{"formula": "elemental silicon (Si)", "case": "carbon–arsenic defect pair (C_i–As_Si), charge +1, atom: As with 4 Si at 2.39 to 2.42 Å, part of the defect", "xc": "PBEsol ΔSCF on r2SCAN geometries", "remark": "such values missed their lab check; one k-point can split like atoms by about 0.3 eV", "core-level As 3d binding-energy shift (relative to As on Si's site at charge +1) [eV]": -0.25}
{"formula": "gallium monoarsenide (GaAs)", "case": "antimony atom occupying a gallium lattice site (SbGa), charge 0, atom: As with 3 Ga at 2.47 Å and 1 Sb at 2.69 Å, 2.7 Å from the defect", "xc": "PBEsol ΔSCF on r2SCAN geometries", "remark": "such values missed their lab check; one k-point can split like atoms by about 0.3 eV", "core-level As 3d binding-energy shift (relative to the perfect crystal) [eV]": 0.15}